According to r²SCAN+rVV10 on rescaled rev-vdW-DF2 geometries, In in place of one Cu atom 1.2 Å below the Cu(110) surface (remark: the same calculation in rev-vdW-DF2 missed its lab check on pure metals) has a substitution energy (In taken from gaseous InH3 minus 3/2 H2, Cu returned to solid Cu) of -2.21 eV and a segregation energy (from the like site 3.7 Å deep, negative if this site is favored) of -0.53 eV.

At the r²SCAN+rVV10 on rescaled rev-vdW-DF2 geometries level, O in place of one Ni atom 5.0 Å below the Ni/Si-terminated NiSi(010) surface (axes b < a < c, O relaxes off the site) (remark: the same calculation in rev-vdW-DF2 missed its lab check on pure metals) shows a substitution energy (O taken from gaseous H2O minus H2, Ni returned to ferromagnetic solid Ni) of 2.35 eV.

At the rev-vdW-DF2 level, the Ga_Al defect 2.5 Å beneath the Al/Sc-terminated (111) surface of Al$_{3}$Sc (remark: this method missed its lab check on pure metals) shows a substitution energy (Ga taken from gaseous GaH3 minus 3/2 H2, Al returned to solid Al) of -1.62 eV and a segregation energy (from the like site 4.9 Å deep, negative if this site is favored) of -0.03 eV.

According to RPBE on rescaled rev-vdW-DF2 geometries, substitutional Ni at the Al site 2.7 Å below the Al-terminated γ-TiAl(110) surface (orientation given in four-atom-cell notation) (remark: the same calculation in rev-vdW-DF2 missed its lab check on pure metals) has a substitution energy (Ni taken from ferromagnetic solid Ni, Al returned to solid Al) of 0.25 eV and a segregation energy (from the like site 5.5 Å deep, negative if this site is favored) of -0.08 eV.

According to BEEF-vdW on rescaled rev-vdW-DF2 geometries, one carbon atom incorporated on the ruthenium sublattice of RuAl at 4.3 Å below the aluminum-terminated (100) face (C displaced from the lattice site after relaxation) (remark: the same calculation in rev-vdW-DF2 missed its lab check on pure metals) has a substitution energy (C taken from gaseous CH4 minus 2 H2, Ru returned to solid Ru) of 4.19 eV.

According to r²SCAN, substitutional Sn on the Ta site in amorphous Ta$_{50}$N$_{32}$O$_{18}$ (avg. over sites) (remark: not checked against measurements; a learned potential made the glass) has a substitution energy (against bulk Sn and bulk Ta) of 2.71 eV.

According to rev-vdW-DF2, nickel replacing one silicon atom in the topmost atomic plane of the cobalt/silicon-terminated (100) surface of CoSi (remark: this method missed its lab check on pure metals; the clean slab may be magnetic; magnetic, but relaxed without spin) has a substitution energy (Ni taken from ferromagnetic solid Ni, Si returned to solid Si) of 1.74 eV.

At the BEEF-vdW on rescaled rev-vdW-DF2 geometries level, a single Ag impurity on a lattice site in the uppermost plane of the stepped (211) surface of Ir (remark: the same calculation in rev-vdW-DF2 missed its lab check on pure metals) shows a substitution energy (Ag taken from solid Ag, Ir returned to solid Ir) of -0.42 eV and a segregation energy (from the like site 4.6 Å deep, negative if this site is favored) of -2.06 eV.

According to rev-vdW-DF2, In_Si in IrSi(011) (Si-terminated, top-plane site) (lattice constants ordered b < a < c) (remark: this method missed its lab check on pure metals) has a substitution energy (In taken from gaseous InH3 minus 3/2 H2, Si returned to solid Si) of -1.49 eV.

According to r²SCAN+rVV10 on rescaled rev-vdW-DF2 geometries, the Pt_Al defect 4.4 Å beneath the Al/Ir-terminated (110) surface of IrAl (remark: the same calculation in rev-vdW-DF2 missed its lab check on pure metals) has a substitution energy (Pt taken from solid Pt, Al returned to solid Al) of 3.86 eV.

According to rev-vdW-DF2, the Al_Ta defect 2.2 Å below the Ta(110) surface (remark: this method missed its lab check on pure metals) has a substitution energy (Al taken from solid Al, Ta returned to solid Ta) of -0.06 eV and a segregation energy (from the like site 4.6 Å deep, negative if this site is favored) of 0.26 eV.

At the PBEsol on r²SCAN geometries level, substitutional Si on the Ta site in amorphous Ta$_{4}$N (avg. over sites) (remark: not checked against measurements; a learned potential made the glass) shows a substitution energy (against bulk Si and bulk Ta) of -0.01 eV.

At the rev-vdW-DF2 level, P-doped Rh(110) (one substitutional P in the topmost layer) (remark: this method missed its lab check on pure metals) shows a substitution energy (P taken from gaseous PH3 minus 3/2 H2, Rh returned to solid Rh) of -2.50 eV and a segregation energy (from the like site 5.2 Å deep, negative if this site is favored) of -1.92 eV.

According to r²SCAN+rVV10 on rescaled rev-vdW-DF2 geometries, F in place of one Ru atom 3.9 Å below the stepped Ru(10-15) surface (remark: the same calculation in rev-vdW-DF2 missed its lab check on pure metals) has a substitution energy (F taken from gaseous HF minus ½ H2, Ru returned to solid Ru) of 4.39 eV.

According to rev-vdW-DF2, the As_Ti defect 1.0 Å beneath the Si-terminated (111) surface of C54-TiSi$_{2}$ (lattice constants ordered a < b < c, arsenic displaced from the site upon relaxation) (remark: this method missed its lab check on pure metals; the clean surface is partly reconstructed) has a substitution energy (As taken from gaseous AsH3 minus 3/2 H2, Ti returned to solid Ti) of 1.20 eV and a segregation energy (from the like site 4.7 Å deep, negative if this site is favored) of -2.21 eV.

According to RPBE on rescaled rev-vdW-DF2 geometries, a single O impurity on a subsurface Ni site 4.0 Å deep in ferromagnetic Ni(111) (O displaced from the lattice site after relaxation) (remark: the same calculation in rev-vdW-DF2 missed its lab check on pure metals) has a substitution energy (O taken from gaseous H2O minus H2, Ni returned to ferromagnetic solid Ni) of 3.35 eV.